formula  space group  case  method  calculated electronic band gap [eV]
intermetallic W₂Pt₄Ni₃  No. 12  uniaxially strained by -1.2% along [100]  HISS  0.00
NbHfPt2Se8  C2/m  on the lattice of NbHfPt2S8  HSEsol  0.00